First-principles data

## monoclinic Cs2Li2ZrPo4 (space group No. 12)
DFT (r2SCAN) results
remark: without LO-TO splitting
top optical phonon: 328 cm-1